First-principles data

1. Ca<sub>2</sub>NiCoO<sub>6</sub> [I4/m]: r2SCAN meta-GGA avg. spin mag. moment per Co (own + induced) 2.99 μ_B
2. WMn<sub>3</sub>Pd<sub>12</sub> [P4/mmm]: r2SCAN meta-GGA V<sub>zz</sub>(W) -0.80 ×10²¹ V/m², asymmetry parameter of the electric field gradient at W 0.00